DFT results

[r2SCAN meta-GGA] Sc2CoAu (P4/mmm): saturation magnetization = 0.19 T, Fermi-level spin polarization = 39 %
[r2SCAN meta-GGA] Ba4MgAg (P4/mmm): saturation magnetization = 0.034 T, Fermi-level spin polarization = 1 %
[r2SCAN meta-GGA] Ir2FeGa (P4/mmm): saturation magnetization = 0.94 T, Fermi-level spin polarization = -44 %
[r2SCAN meta-GGA] Ni4PdPt3 (P4/mmm): saturation magnetization = 0.54 T, Fermi-level spin polarization = -69 %